Crystal	Case	Theory	Remark	Result
In on Al's site near the interface of amorphous Al2O3 on amorphous InGaZnO4	1.4 Å into the amorphous Al2O3 from interface 1, at a site bonded to 4 O	DFT-HSE06	one site in one model	net spin magnetic moment in charge state 0 0.00 Bohr magnetons; nearest-neighbor distance of the In atom, to O, charge state 0 1.996 Å; intrinsic atomic orbital (IAO) partial charge of In in charge state 0 1.35 e
the gas-phase oxidative addition Ru(PhEt) + CH3OH → RuH(CH3O)(PhEt)	PhEt: ethylbenzene	ωB97X-V	-	Hirshfeld charge q_Ru in reactant 1 0.20 e